Computed values

SnC (space group Fm-3m) by WC => near-Fermi-level density of states (DOS, window half-width ≈ 0.2 eV) 0.438 states/eV per atom, mean carrier speed at the Fermi energy 6.836 10⁵ m/s
La$_2$AsN (space group P4/mmm) by PBEsol+D3 => formation energy per atom -1.23 eV/atom
Ba$_2$Ga$_3$Al$_4$Ge (space group P$\bar{4}$m2), +4.5% (001) biaxial strain by r²SCAN => lattice constant a 4.804 Å, c 10.45 Å, ρ 4.573 g/cm3, nearest-neighbor distance averaged over all atoms 2.846 Å, minimum first-shell distance around Ga 2.626 Å, first-shell Ga bond distance (max.) 2.750 Å
Cs$_2$AgAuSe$_2$ (space group P$\bar{6}$m2) by vdW-DF3-opt1 => atomic volume 31.1 Å³/atom
Sc$_5$Co$_4$Sb (space group P4/mmm), spin-unpolarized by PBEsol => theoretical band gap 0.00 eV
Mg$_2$ZnHgSSe$_3$ (space group Pm) by HSE06 => minimum first-shell distance around S 2.449 Å, first-shell S bond distance (max.) 2.582 Å
ZrMnO$_4$ (space group P2$_1$/c), pressure: 1.5 GPa by PET-OMat-S (machine-learned potential) => atomic volume 11.3 Å³/atom
V10Cr (space group C2/m) by MACE-MPA-0 (machine-learned potential) => formation energy per atom -0.02 eV/atom